Calculated properties

Within r2SCAN, CoIr (P3m1) is found to have a magnetization M of 1.07 μB per atom.

Within PBEsol, Co4MnPd (Cm) (remark: doubtful) is found to have a magnetization M of 0.61 μB per atom.

Within r2SCAN, Co7Ni5 (Pmm2) (+2% uniaxial strain parallel to [001]) is found to have a magnetization M of 1.34 μB per atom.

Hf2N4VZr (Pmmm) (3 GPa) was studied in HSE06, where its magnetization M equals 0.25 μB per atom.

Within PBEsol, CoGdPb5 (P4/mmm) is found to have a magnetization M of 1.09 μB per atom.

Within SCAN+rVV10, Al4Mn3Ni (C2/m) is found to have a magnetization M of 1.16 μB per atom.

Within r2SCAN, Au2CdMn (Fm-3m) is found to have a magnetization M of 1.11 μB per atom.

B4CrFeNb4 (P4/m) was studied in PBEsol+SOC, where its magnetization M equals 0.16 μB per atom.

Within r2SCAN, CrP8Ti (C2) (remark: doubtful) is found to have a magnetization M of 0.03 μB per atom.

Ge2Mn3Zn (P6/mmm) (keeping the Mn3SnGe2 lattice) was studied in PBEsol+SOC, where its magnetization M equals 1.11 μB per atom.

Within PBEsol, AgCo3Ru (R3m) is found to have a magnetization M of 0.94 μB per atom.

CrF6Rh (P-31c) was studied in GAM, where its magnetization M equals 0.38 μB per atom.

Within PBEsol, Cs2RuCl5Br (I4mm) (-1.5% uniaxial strain along [100]) is found to have a magnetization M of 0.22 μB per atom.

Within PBEsol, IrMn3 (I4/mmm) (biaxially strained by +2.4% in the (001) plane) is found to have a magnetization M of 0.38 μB per atom.

Within HSE06, Nb3Co2Mo2 (R-3m) is found to have a magnetization M of 0.58 μB per atom.

Within HSE06, CO5PuRb (P63/mmc) is found to have a magnetization M of 0.38 μB per atom.

As2FeLi4 (Immm) was studied in HISS, where its magnetization M equals 0.52 μB per atom.

Within v2-sregTM, CoIr7Pd4 (C2) is found to have a magnetization M of 0.23 μB per atom.

Within r2SCAN, CoNiPd2 (P-6m2) is found to have a magnetization M of 0.86 μB per atom.

Within HSE06, Al4MnNi2 (R-3m) is found to have a magnetization M of 0.51 μB per atom.

Fe3Co2Al3 (R3m) (at 3 GPa) was studied in r2SCAN (remark: doubtful), where its magnetization M equals 0.52 μB per atom.

C26H12Br4FeO2S12 (C2/c) (biaxially strained by -1% in the (001) plane) was studied in rVV10, where its magnetization M equals 0.09 μB per atom.

CeAuOS (Cmme) (+3.6% shear strain between [010] and [001]) was studied in PBEsol, where its magnetization M equals 0.21 μB per atom.

AgAu3Pd4V4 (C2) (under biaxial strain of +1% in the (001) plane, other dimensions fixed) was studied in r2SCAN, where its magnetization M equals 0.61 μB per atom.

Within HSEsol, Fe2MnPdPt2 (P4mm) (remark: not the ground state) is found to have a magnetization M of 2.02 μB per atom.

Mo3O8Ta (R-3) (keeping the TaRu3O8 lattice) was studied in MS0, where its magnetization M equals 0.58 μB per atom.

CeBr3 (cerium bromide) (P63/m) was studied in PBEsol, where its magnetization M equals 0.25 μB per atom.

Au2FeO8Ru (I-4) was studied in HSE06, where its magnetization M equals 0.09 μB per atom.

Cs2RbCoO6 (Fm-3m) was studied in HSE06, where its magnetization M equals 0.60 μB per atom.

Within EV93, Cu5Fe (Cmmm) is found to have a magnetization M of 0.48 μB per atom.

Within LDA, Al6Co5Pt (Cmmm) is found to have a magnetization M of 0.05 μB per atom.

MgMnNi6 (P-6m2) was studied in PBEsol, where its magnetization M equals 0.70 μB per atom.